Rh2Ni2AsP in P4mm
functional: DFT (LDA)
volume: 12.1 Å³ per atom

Ba2Mg4In3Ga in C222, Sn substituting for In (5-fold site), 1 in 9
functional: DFT (r2SCAN)
lattice constant a: 6.851 Å
lattice constant b: 6.911 Å
lattice constant c: 12.27 Å
mean distance from the doped site to its 5 nearest neighbours: 2.905 Å
change in volume per atom: -0.312 %

(11-20)-oriented RbGeSbBr6 surface in P312, 7.2 Å thin film
functional: hybrid DFT (HSE06)
calculated smallest direct gap: 3.436 eV

(100)-oriented RbAuSeS2 surface in C2/c, 9.1 Å thin film
functional: rev-vdW-DF2
remark: doubtful: the cells may differ in a second way, such as a distortion that only some of them made, so their differences needn't come from the stated change
electron affinity: 3.38 eV

intermetallic HfTiMoPd in P4mm
functional: mBEEF
calculated band gap: 0.00 eV

intermetallic Ti4Nb2Mo in P-1
functional: PET-OMAD-S (machine-learned potential)
bulk modulus: 124 GPa

(010)-oriented HgZn2SSe2 surface in Cm, 4.0 Å thin film
functional: hybrid DFT (HSE06)
surface energy: 0.22 J/m²

SrO2 in Immm, (110) surface, 9.1 Å film
functional: hybrid DFT (HSE06)
mean distance to the nearest neighbour: 1.830 Å
distance between the film's outermost nuclei: 7.107 Å
shortest distance between two atoms: 1.470 Å

intermetallic ZrNi8Zn3 in P3m1, Al incorporated on the Zn sublattice (Al(Zn)) (next to 12 Ni, 1 Zn and 3 Zr), 1 of 9 replaced
functional: DFT (r2SCAN)
substitution energy: -0.76 eV

Zr5BN4 in I4/m, Ta incorporated on the Zr sublattice (Ta(Zr)) (next to 1 B and 5 N), 1 of 15 replaced
functional: DFT (r2SCAN)
lattice constant a: 7.334 Å
lattice constant c: 4.617 Å
mean distance from the doped site to its 6 nearest neighbours: 2.262 Å
change in volume per atom: -0.975 %

vanadium molybdenum germanide (V3MoGe8) in Immm
functional: MS2
density of states within about 0.4 eV of the Fermi level: 0.428 states/eV per atom

magnesium cadmium mercury telluride (MgCdHg2Te4) in I-42m, Ga incorporated on the Hg sublattice (Ga(Hg)), 1 of 8 replaced
functional: DFT (r2SCAN)
lattice constant a: 6.570 Å
lattice constant c: 12.94 Å
mean distance from the doped site to its 4 nearest neighbours: 2.705 Å
change in volume per atom: -0.236 %

intermetallic Ru3Co2Ni2 in Cm
functional: DFT (PBEsol)
lattice constant a: 10.96 Å
lattice constant b: 2.575 Å
lattice constant c: 6.219 Å
density: 10.96 g/cm³
mean distance to the nearest neighbour: 2.494 Å
β of the conventional cell: 111.6 °

Hg4N2ICl in P6_3/mmc
functional: PET-OMat-S (machine-learned potential)
formation energy: 0.15 eV per atom

(100)-oriented intermetallic Ta2VRu5 surface in Pbam, 5.3 Å thin film
functional: DFT (PBEsol)
surface energy: 3.19 J/m²

intermetallic Zr4CoPd in P4/mcc
functional: hybrid DFT (HSE06)
density of states within about 0.4 eV of the Fermi level: 0.814 states/eV per atom

Li6S2Se in I4/mmm
functional: DFT (PBEsol)
remark: doubtful
electron effective mass: 0.39 electron masses

V3Mn4Ga in Pmmm
functional: DFT (r2SCAN)
remark: doubtful
lattice constant a: 3.041 Å
lattice constant b: 4.223 Å
lattice constant c: 8.453 Å

hafnium palladium germanide (HfPdGe) in P6_3mc, neutral Ge on the Pd site (Ge(Pd)), 36 atoms per supercell, pure elements as reference
functional: r²SCAN+SOC
remark: doubtful: it includes the strain energy of another functional's geometry
formation energy: 2.63 eV

hafnium iridium silicide (Hf2IrSi2) in Immm, (100) surface plane, 7.5 Å thin film
functional: hybrid DFT (HSE06)
remark: doubtful: it includes the strain energy of another functional's geometry
surface energy: 2.71 J/m²

lead telluride (Pb8Te), (001)-oriented slab, thickness of about 10 Å, with substitution of the outermost Pb by Sn
functional: hybrid DFT (HSE06)
remark: doubtful: this k-mesh is coarse for a metal
work function: 4.20 eV

Ti3Ir2NiIn2Al in Amm2
functional: DFT (PBEsol)
bulk modulus: 169 GPa

LaCrSe3 in Pnma
functional: DFT (r2SCAN)
remark: doubtful: it includes the strain energy of another functional's geometry
formation energy: -1.59 eV per atom

(110)-oriented ordered Rb0.8K0.2F surface in I4/m, 12.4 Å thin film
functional: rev-vdW-DF2
ionization energy: 5.56 eV